## dissociative ionization of gaseous RhF(OH) to RhF⁺ + OH + 2e⁻ by electron impact
PBE0-D3(BJ)//ωB97X-D3(BJ) results
remark: not checked against measurements
thermochemical reaction threshold ΔE(0 K): 12.49 eV

## the gas-phase dissociative electron attachment e⁻ + BH2(OEt) → BH2 + OEt⁻
B2GP-PLYP-D3(BJ)//ωB97X-D3(BJ) results
remark: not checked against measurements
thermochemical reaction threshold ΔE(0 K): 4.35 eV

## gas-phase ion-pair formation e⁻ + MoMe2 → MoMe⁺ + CH3⁻ + e⁻
B2GP-PLYP-D3(BJ)//ωB97X-D3(BJ) results
remark: not checked against measurements
thermochemical reaction threshold ΔE(0 K): 9.62 eV

## gas-phase dissociative ionization e⁻ + BMe2(NHtBu) → BMe2 + NHtBu⁺ (rearranged) + 2 e⁻
B2GP-PLYP-D3(BJ)//ωB97X-D3(BJ) results
remark: not checked against measurements
thermochemical reaction threshold ΔE(0 K): 10.38 eV

## electron-impact dissociative attachment of SbFCl gas forming SbCl and F⁻
PBE0-D3(BJ)//ωB97X-D3(BJ) results
remark: not checked against measurements
thermochemical reaction threshold ΔE(0 K): 1.03 eV

## the gas-phase ion-pair formation e⁻ + GeCl4(PMe3) → GeCl4⁻ + PMe3⁺ + e⁻
PBE0-D3(BJ)//ωB97X-D3(BJ) results
remark: not checked against measurements
thermochemical reaction threshold ΔE(0 K): 6.13 eV

## electron-induced dipolar dissociation of gaseous TaO(NH₂)₃ into O⁻ and Ta(NH₂)₃⁺
ωB97M-V//ωB97X-D3(BJ) results
remark: not checked against measurements
thermochemical reaction threshold ΔE(0 K): 12.46 eV

## gas-phase dissociative electron attachment e⁻ + SnPhCl3 → SnCl3 + Ph⁻
r²SCAN-D4//ωB97X-D3(BJ) results
remark: not checked against measurements
thermochemical reaction threshold ΔE(0 K): 2.09 eV